1. reconstructed bare m-HfO$_{2}$ (001) doped with S on O sites (11.4 nm⁻²), recoil ejection of HfS from the surface, E$_{kick}$ = 19.54 eV away from the surface along its normal, on HfS as a whole incl. bridging ligands, single run, 2 Hf-O, 4 Hf-S and 2 S-Hf anchoring bonds, Hf 1.36 Å below the topmost atom, 1.06 nm² cell, 0 K: r2SCAN molecular dynamics F$_{restoring}$ on HfS at t = 13.79 fs 5.17 eV/Å, F$_{restoring}$ on HfS at t = 25.1 fs 4.62 eV/Å, F$_{restoring}$ on HfS at t = 39.41 fs 3.25 eV/Å, F$_{restoring}$ on HfS at t = 54.77 fs 2.81 eV/Å, F$_{restoring}$ on HfS at t = 70.55 fs 2.95 eV/Å, F$_{restoring}$ on HfS at t = 86.11 fs 3.23 eV/Å